Calculated properties

Rh (No. 225), Ni_Rh-v_Rh pair, ground-state configuration along the migration path by RPBE (remark: the same calculation in PBEsol missed its lab check) → minimum principal component of the elastic dipole tensor (positive = expansive) -11.4 eV, P_2, elastic dipole tensor eigenvalue with P_1 ≤ P_2 ≤ P_3 (positive for expansion) -11.3 eV, largest principal value of the elastic dipole tensor (positive for lattice expansion) -9.7 eV